Pb2SSe (space group P4/nmm), (001) surface, 12.3 Å film by DFT-PBEsol => electron affinity 3.58 eV